crystal & case & method & remark & stable charge with the Fermi level at the VBM of GaN [e] & stable charge with the Fermi level at the CBM of GaN [e] \\
\hline
gallium vacancy near the heterointerface of pseudomorphic Al0.5Ga0.5N grown on GaN(0001) & 3.6 Å into GaN from interface 1, Ga-face GaN (0001) / Al0.5Ga0.5N, 4-fold N coordination & HSE06 & one site in one model; shallow levels aren't counted; the defect moves or rebonds away from this site; includes a wider rearrangement of the stack & 4 & -3 \\